## InVO2F4 (P2/c)
r2SCAN+rVV10 results
formation energy: -2.71 eV/atom

## Ge3SiO8 (I-42m)
DFT (r2SCAN) results
formation energy: -1.91 eV/atom

## Li6Mo2Te3Se4 (C2)
r2SCAN+rVV10 results
formation energy: -0.95 eV/atom

## YBi3O6 (I-42m)
DFT (r2SCAN) results
formation energy: -1.93 eV/atom

## CGa$_{3}$Ta$_{2}$Zr$_{3}$ (P4/mmm)
DFT (r2SCAN) results
formation energy: -0.43 eV/atom

## Tl4SnS3 (P4/ncc)
DFT (r2SCAN) results
formation energy: -0.42 eV/atom

## Fe$_{2}$Ni$_{3}$ (C2/m)
DFT (r2SCAN) results
formation energy: -0.07 eV/atom

## Ga$_{2}$Na$_{2}$Se$_{6}$Si (I4/mcm)
r2SCAN+rVV10 results
formation energy: -0.88 eV/atom

## AgBa$_{2}$F$_{2}$Hg$_{2}$RbS$_{2}$Se$_{2}$ (C2/m)
DFT (r2SCAN) results
formation energy: -1.74 eV/atom

## As$_{6}$GeSi$_{9}$V$_{8}$ (P4mm)
DFT (r2SCAN) results
formation energy: -0.42 eV/atom

## As$_{2}$S$_{3}$Y$_{4}$ (P-3m1)
r2SCAN+rVV10 results
formation energy: -2.04 eV/atom

## HgF$_{2}$·H$_{2}$O (P-1)
r2SCAN+rVV10 results
formation energy: -1.35 eV/atom

## CsErO$_{2}$ (P6$_{3}$/mmc)
DFT (r2SCAN) results
formation energy: -2.94 eV/atom

## MoNa$_{3}$Nb$_{3}$O$_{12}$ (R-3)
DFT (r2SCAN) results
formation energy: -2.58 eV/atom

## HgSiTe$_{2}$ (I4/mcm)
r2SCAN+rVV10 results
formation energy: -0.01 eV/atom

## CrN$_{3}$Ti$_{2}$ (Immm)
DFT (r2SCAN) results
formation energy: -1.55 eV/atom

## BrGaS (Pca2$_{1}$)
HSE06+D3 results
formation energy: -0.88 eV/atom

## CsDySSe (P6$_{3}$mc)
r2SCAN+rVV10 results
formation energy: -2.11 eV/atom

## AlAs$_{8}$Ga$_{7}$ (F-43m)
r2SCAN+rVV10 results
formation energy: -0.46 eV/atom

## Sc2Co2NiSi (Cmcm)
DFT (r2SCAN) results
formation energy: -0.58 eV/atom

## CdHgO$_{2}$ (P4$_{1}$22)
hybrid DFT (HSE06) results
formation energy: -0.64 eV/atom

## Li3Ga2N3 (R-3m)
hybrid DFT (HSE06) results
formation energy: -0.48 eV/atom

## monoclinic hafnium oxide
hybrid DFT (HSE06) results
formation energy: -3.64 eV/atom
experiment: formation enthalpy = -1144.7 kJ/mol (monoclinic, 298 K)

## In$_{2}$NV$_{2}$ (R-3m)
DFT (r2SCAN) results
formation energy: -0.56 eV/atom